- Os (P63/mmc), free-standing 0.65 nm thick (0001) film, 3 atomic layers, with 7.7 F atoms/nm² adsorbed in an ordered layer on the top face: RPBE on rescaled r²SCAN geometries (remark: not checked against measurements) [E(slab + n F) − E(slab) − (n/2) E(F2)]/n without ZPE -2.67 eV
- cubic Pt (platinum) (Fm-3m), suspended (111)-oriented film, 0.68 nm in thickness,, 3 layers of atoms, upper face decorated with ordered fluorine adatoms at an areal density of 7.5 nm⁻²: RPBE on rescaled PBEsol geometries (remark: not checked against measurements) [E(slab + n F) − E(slab) − (n/2) E(F2)]/n without ZPE -1.71 eV